Simulation summary

With HSE06 on r²SCAN+rVV10 geometries, we obtain for an Si_Hf + V_O complex at the (010)-plane 180° domain wall in Pca2₁ orthorhombic Hf0.5Zr0.5O2 (with the tetragonal pattern kept and the polar layers in register, cations ordered in planes that alternate along c, charge 0, defect at (0, 0, 0) and (0.25, -0.25, 0.25) of the non-polar parent's cell, 3-fold O site, one defect per 53 Å² of wall, wall moving with oxygen staying in its cation tetrahedron) (remark: not checked against measurements; the defect partly reverses its neighbours; the wall slides freely from some places; only estimated from the clean wall's barrier) an overall energy barrier for the domain wall to pass the defect, easier direction of 1.139 eV and an overall DW propagation barrier across the defect site (harder direction) of 1.263 eV.
With HSE06 on r²SCAN+rVV10 geometries, we obtain for an Y_Hf + V_O complex at the (100)-plane 180° domain wall in Pca2₁ orthorhombic Hf0.5Zr0.5O2 (with the tetragonal pattern kept and the polar layers in register, cations ordered in planes that alternate along c, charge +1, defect at (0, 0, 0) and (0.25, -0.25, -0.25) of the non-polar parent's cell, 3-fold O site, one defect per 51 Å² of wall, wall moving with oxygen staying in its cation tetrahedron) (remark: not checked against measurements; the wall slides freely from some places; the fixed cell favours places midway through a step; depends on the cell's width; uncorrected for its images' field, which can attract the wall) an overall energy barrier for the domain wall to pass the defect, easier direction of 0.778 eV and an overall DW propagation barrier across the defect site (harder direction) of 0.964 eV.
Calculations on an Y_Hf + V_O complex at the (100)-plane 180° domain wall in Pca2₁ orthorhombic HfO2 (with the tetragonal pattern kept and the polar layers in register, charge +1, defect at (0, 0, 0) and (0.25, -0.25, 0.25) of the non-polar parent's cell, 3-fold O site, one defect per 51 Å² of wall, wall moving with oxygen staying in its cation tetrahedron) with r²SCAN+rVV10 (remark: not checked against measurements; the defect changes its form as the wall passes; a layer can be half reversed, so the wall's places are only nominal; the wall slides freely from some places; the fixed cell favours places midway through a step; depends on the cell's width; uncorrected for its images' field, which can attract the wall) yield an overall energy barrier for the domain wall to pass the defect, easier direction of 0.881 eV and an overall DW propagation barrier across the defect site (harder direction) of 1.019 eV.
With HSE06 on r²SCAN+rVV10 geometries, we obtain for N_O at the head-to-tail 90° (011) DW in o-Hf0.5Zr0.5O2 (Pca21) (a twin that exchanges b and c, by the operation (a,c,b), cations ordered in planes that alternate along a, charge -1, defect at (0.25, 0.75, 0.75) of the non-polar parent's cell, 3-fold O site, one defect per 75 Å² of wall, wall moving with oxygen staying in its cation tetrahedron) (remark: not checked against measurements; the periodic cell distorts the wall's potential step; the wall slides freely from some places; uncorrected for its images' field, which can attract the wall) an overall energy barrier for the domain wall to pass the defect, easier direction of 0.171 eV and an overall DW propagation barrier across the defect site (harder direction) of 0.201 eV.
With r²SCAN+rVV10, we obtain for an interstitial O at the 180° domain wall on (010) in polar orthorhombic (Pca21) Hf0.5Zr0.5O2 (with the tetragonal pattern reversed and the polar layers in register, which is locally Pbca, cations ordered in planes that alternate along c, charge -2, defect at (0.5, 0, 1) of the non-polar parent's cell, one defect per 53 Å² of wall, wall moving with oxygen crossing the cation plane) (remark: not checked against measurements; the defect partly reverses its neighbours; the defect changes its form as the wall passes; a layer can be half reversed, so the wall's places are only nominal; the extra O can hold its layer partly reversed; a lower path may be missing; uncorrected for its images' field, which can attract the wall) an overall energy barrier for the domain wall to pass the defect, easier direction of 0.967 eV and an overall DW propagation barrier across the defect site (harder direction) of 0.981 eV.
Calculations on a co-substituted B/Sc pair on two Al sites at the 180° ferroelectric domain wall parallel to (10-10) in wurtzite AlN (the zigzag inversion boundary IDB*, charge 0, defect at (0.333, 0.667, 0) and (-0.667, -0.333, 0) of the non-polar parent's cell, one defect per 93 Å² of wall, wall moving held flat) with r²SCAN on r²SCAN+rVV10 geometries (remark: not checked against measurements) yield an overall energy barrier for the domain wall to pass the defect, easier direction of 3.306 eV, an overall DW propagation barrier across the defect site (harder direction) of 3.306 eV and a DW migration barrier, defect-free, same wall area of 3.110 eV.
With r²SCAN+rVV10, we obtain for a vacancy of Al paired with O in place of N at the 180° domain wall on (21-30) in wurtzite AlN (an IDB* with a kink every 2½ cells, whose step moves those kinks, charge -2, defect at (0.333, 0.667, 0) and (0.333, 0.667, -0.5) of the non-polar parent's cell, one defect per 82 Å² of wall) (remark: not checked against measurements; the defect partly reverses its neighbours; a well on the path isn't counted; uncorrected for its images' field, which can attract the wall) an overall energy barrier for the domain wall to pass the defect, easier direction of 1.431 eV and an overall DW propagation barrier across the defect site (harder direction) of 2.181 eV.
With r²SCAN+rVV10, we obtain for Al_Hf at the head-to-tail 90° (011) DW in o-HfO2 (Pca21) (a twin that exchanges b and c, by the operation (a,c,b), charge -1, defect at (0.5, 0.5, 0) of the non-polar parent's cell, one defect per 74 Å² of wall, wall moving with oxygen staying in its cation tetrahedron) (remark: not checked against measurements; the periodic cell distorts the wall's potential step; the wall slides freely from some places; only estimated from the clean wall's barrier; uncorrected for its images' field, which can attract the wall) an overall energy barrier for the domain wall to pass the defect, easier direction of 0.319 eV and an overall DW propagation barrier across the defect site (harder direction) of 0.353 eV.
With LDA on r²SCAN+rVV10 geometries, we obtain for La in place of Hf paired with a vacancy of O at the 180° domain wall on (100) in polar orthorhombic (Pca21) Hf0.5Zr0.5O2 (with the tetragonal pattern reversed and the polar layers in register, cations ordered in planes that alternate along c, charge +1, defect at (0, 0, 0) and (0.25, -0.25, 0.25) of the non-polar parent's cell, 3-fold O site, one defect per 51 Å² of wall, wall moving with oxygen crossing the cation plane) (remark: not checked against measurements; the defect changes its form as the wall passes; a layer can be half reversed, so the wall's places are only nominal; the defect's form is only metastable; the wall slides freely from some places; a well on the path isn't counted; uncorrected for its images' field, which can attract the wall) an overall energy barrier for the domain wall to pass the defect, easier direction of 1.435 eV and an overall DW propagation barrier across the defect site (harder direction) of 1.443 eV.
Calculations on an Sc_Al + O_N complex at the (10-10)-plane 180° domain wall in wurtzite AlN (the zigzag inversion boundary IDB*, charge +1, defect at (0.333, 0.667, 0) and (-0.333, 0.333, 0) of the non-polar parent's cell, one defect per 93 Å² of wall, wall moving held flat) with LDA on r²SCAN+rVV10 geometries (remark: not checked against measurements; uncorrected for its images' field, which can attract the wall) yield an overall energy barrier for the domain wall to pass the defect, easier direction of 3.192 eV and an overall DW propagation barrier across the defect site (harder direction) of 3.225 eV.
With HSE06 on r²SCAN+rVV10 geometries, we obtain for Sc in place of Al paired with Sc in place of Al at the 180° domain wall on (21-30) in wurtzite AlN (an IDB* with a kink every 2½ cells, whose step moves those kinks, charge 0, defect at (0.333, 0.667, 0) and (-0.667, -0.333, 0) of the non-polar parent's cell, one defect per 123 Å² of wall) (remark: not checked against measurements) an overall energy barrier for the domain wall to pass the defect, easier direction of 1.572 eV, an overall DW propagation barrier across the defect site (harder direction) of 1.586 eV and a DW migration barrier, defect-free, same wall area of 1.497 eV.
Calculations on Mg_Hf at the 180° domain wall on (010) in polar orthorhombic Hf0.5Zr0.5O2 (space group Pca2_1) (with the tetragonal pattern kept and the polar layers in register, cations ordered in planes that alternate along c, charge -2, defect at (0, 0, 0) of the non-polar parent's cell, one defect per 53 Å² of wall, wall moving with oxygen staying in its cation tetrahedron) with r²SCAN on r²SCAN+rVV10 geometries (remark: not checked against measurements; the wall slides freely from some places; uncorrected for its images' field, which can attract the wall) yield an overall energy barrier for the domain wall to pass the defect, easier direction of 0.334 eV and an overall DW propagation barrier across the defect site (harder direction) of 0.335 eV.
With r²SCAN on r²SCAN+rVV10 geometries, we obtain for Si_Zr at the 180° domain wall on (010) in polar orthorhombic ZrO2 (space group Pca2_1) (with the tetragonal pattern kept and the polar layers in register, charge 0, defect at (0, 0, 0) of the non-polar parent's cell, one defect per 54 Å² of wall, wall moving with oxygen staying in its cation tetrahedron) (remark: not checked against measurements; the defect partly reverses its neighbours; the wall slides freely from some places) an overall energy barrier for the domain wall to pass the defect, easier direction of 0.876 eV and an overall DW propagation barrier across the defect site (harder direction) of 0.876 eV.
With r²SCAN on r²SCAN+rVV10 geometries, we obtain for Al_Hf at the 180° domain wall on (010) in polar orthorhombic Hf0.5Zr0.5O2 (space group Pca2_1) (with the tetragonal pattern kept and the polar layers in register, cations ordered in planes that alternate along c, at +1% biaxial strain across the polar axis, charge -1, defect at (0, 0, 0) of the non-polar parent's cell, one defect per 53 Å² of wall, wall moving with oxygen staying in its cation tetrahedron) (remark: not checked against measurements; the wall slides freely from some places; uncorrected for its images' field, which can attract the wall) an overall energy barrier for the domain wall to pass the defect, easier direction of 0.593 eV and an overall DW propagation barrier across the defect site (harder direction) of 0.595 eV.
Calculations on La_Hf–V_O at the head-to-tail 90° (011) DW in o-HfO2 (Pca21) (a twin that exchanges b and c, by the operation (a,c,b), charge +1, defect at (0.5, 0, 0.5) and (0.25, -0.25, 0.75) of the non-polar parent's cell, 3-fold O site, one defect per 74 Å² of wall, wall moving with oxygen staying in its cation tetrahedron) with LDA on r²SCAN+rVV10 geometries (remark: not checked against measurements; the periodic cell distorts the wall's potential step; the wall slides freely from some places; only estimated from the clean wall's barrier; uncorrected for its images' field, which can attract the wall) yield an overall energy barrier for the domain wall to pass the defect, easier direction of 0.970 eV and an overall DW propagation barrier across the defect site (harder direction) of 1.297 eV.
With r²SCAN+rVV10, we obtain for a vacant O site at the 180° domain wall lying in the (010) plane of the polar o-phase (Pca2₁) of HfO2 (with the tetragonal pattern kept and the polar layers in register, charge +2, defect at (0.25, 0.25, 0.25) of the non-polar parent's cell, 4-fold O site, one defect per 53 Å² of wall, wall moving with oxygen staying in its cation tetrahedron) (remark: not checked against measurements; the wall slides freely from some places; uncorrected for its images' field, which can attract the wall) an overall energy barrier for the domain wall to pass the defect, easier direction of 1.056 eV and an overall DW propagation barrier across the defect site (harder direction) of 1.057 eV.
With HSE06 on r²SCAN+rVV10 geometries, we obtain for an Mg_Ga + O_N complex at the (21-30)-plane 180° domain wall in wurtzite GaN (an IDB* with a kink every 2½ cells, whose step moves those kinks, charge 0, defect at (0.333, 0.667, 0) and (-0.333, 0.333, 0) of the non-polar parent's cell, one defect per 87 Å² of wall) (remark: not checked against measurements) an overall energy barrier for the domain wall to pass the defect, easier direction of 1.407 eV, an overall DW propagation barrier across the defect site (harder direction) of 1.440 eV and a DW migration barrier, defect-free, same wall area of 1.137 eV.
With PBEsol on r²SCAN+rVV10 geometries, we obtain for F in place of O at the head-to-tail 90° domain wall on (101) in tetragonal PbTiO3 (charge +1, defect at (0.5, 0.5, 0) of the non-polar parent's cell, one defect per 89 Å² of wall) (remark: not checked against measurements; the periodic cell distorts the wall's potential step; uncorrected for its images' field, which can attract the wall; a lower bound) an overall energy barrier for the domain wall to pass the defect, easier direction of 0.235 eV and an overall DW propagation barrier across the defect site (harder direction) of 0.265 eV.
With LDA on r²SCAN+rVV10 geometries, we obtain for two paired substitutional Sc on Ga sites at the 180° domain boundary on the (21-30) plane in wurtzite GaN (an IDB* with a kink every 2½ cells, whose step moves those kinks, charge 0, defect at (0.333, 0.667, 0) and (-0.333, 0.333, -0.5) of the non-polar parent's cell, one defect per 87 Å² of wall) (remark: not checked against measurements) an overall energy barrier for the domain wall to pass the defect, easier direction of 1.440 eV, an overall DW propagation barrier across the defect site (harder direction) of 1.442 eV and a DW migration barrier, defect-free, same wall area of 1.146 eV.
Calculations on Fe in place of Ti paired with a vacancy of O at the head-to-tail 90° domain wall on (101) in tetragonal PbTiO3 (charge +1, defect at (0.5, 0.5, 0.5) and (0.5, 0.5, 0) of the non-polar parent's cell, one defect per 89 Å² of wall) with r²SCAN on r²SCAN+rVV10 geometries (remark: not checked against measurements; the periodic cell distorts the wall's potential step; uncorrected for its images' field, which can attract the wall; a lower bound) yield an overall energy barrier for the domain wall to pass the defect, easier direction of 0.320 eV and an overall DW propagation barrier across the defect site (harder direction) of 0.458 eV.
Calculations on Ce_Hf at the 180° domain wall on (010) in polar orthorhombic HfO2 (space group Pca2_1) (with the tetragonal pattern kept and the polar layers in register, charge 0, defect at (0, 0, 0) of the non-polar parent's cell, one defect per 53 Å² of wall, wall moving with oxygen staying in its cation tetrahedron) with LDA on r²SCAN+rVV10 geometries (remark: not checked against measurements) yield an overall energy barrier for the domain wall to pass the defect, easier direction of 0.483 eV, an overall DW propagation barrier across the defect site (harder direction) of 0.510 eV and a DW migration barrier, defect-free, same wall area of 0.191 eV.
Calculations on Al_Zr at the 180° domain wall on (100) in polar orthorhombic ZrO2 (space group Pca2_1) (with the tetragonal pattern reversed and the polar layers in register, charge -1, defect at (0, 0, 0) of the non-polar parent's cell, one defect per 51 Å² of wall, wall moving with oxygen crossing the cation plane) with LDA on r²SCAN+rVV10 geometries (remark: not checked against measurements; the wall slides freely from some places; uncorrected for its images' field, which can attract the wall) yield an overall energy barrier for the domain wall to pass the defect, easier direction of 0.404 eV and an overall DW propagation barrier across the defect site (harder direction) of 0.566 eV.
With HSE06 on r²SCAN+rVV10 geometries, we obtain for Gd_Hf at the 180° domain wall on (010) in polar orthorhombic Hf0.5Zr0.5O2 (space group Pca2_1) (with the tetragonal pattern kept and the polar layers in register, cations ordered in planes that alternate along c, charge -1, defect at (0, 0, 0) of the non-polar parent's cell, one defect per 53 Å² of wall, wall moving with oxygen staying in its cation tetrahedron) (remark: not checked against measurements; uncorrected for its images' field, which can attract the wall) an overall energy barrier for the domain wall to pass the defect, easier direction of 0.298 eV and an overall DW propagation barrier across the defect site (harder direction) of 0.422 eV.
Calculations on a vacant O site at the 180° domain wall lying in the (100) plane of the polar o-phase (Pca2₁) of ZrO2 (with the tetragonal pattern reversed and the polar layers in register, charge +2, defect at (0.25, 0.25, 0.25) of the non-polar parent's cell, 4-fold O site, one defect per 51 Å² of wall, wall moving with oxygen crossing the cation plane) with r²SCAN on r²SCAN+rVV10 geometries (remark: not checked against measurements; the wall slides freely from some places; uncorrected for its images' field, which can attract the wall) yield an overall energy barrier for the domain wall to pass the defect, easier direction of 0.429 eV and an overall DW propagation barrier across the defect site (harder direction) of 0.430 eV.